Computed values

alpha-quartz SiO2 [No. 154], defect pair of Ga incorporated on the Si sublattice and N incorporated on the O sublattice, charge +1, spin 1/2, about C1 symmetry, nucleus: O with 1 N at 1.33 Å and 1 Si at 1.73 Å, 1.33 Å from the atom with the most spin; HSE06 hybrid DFT; ¹⁷O HFC principal value Aii (lowest in magnitude): 15.0 MHz; ¹⁷O principal hyperfine coupling constant (middle by magnitude): 18.6 MHz; ¹⁷O HFC principal value Aii (greatest in magnitude): -132 MHz; A_iso^core(¹⁷O): 39.5 MHz
monoclinic HfO2, P incorporated on the O sublattice, charge +2, spin 1/2, on the O site with 3 Hf at a mean 2.08 Å, about C1 symmetry, nucleus: O with 4 Hf at 2.04 to 2.27 Å, 2.55 Å from the atom with the most spin; HSE06 hybrid DFT (remark: this charge is never the stable one); ¹⁷O HFC principal value Aii (lowest in magnitude): -9.03 MHz; ¹⁷O principal hyperfine coupling constant (middle by magnitude): -9.20 MHz; ¹⁷O HFC principal value Aii (greatest in magnitude): -19.7 MHz; A_iso^core(¹⁷O): 2.52 MHz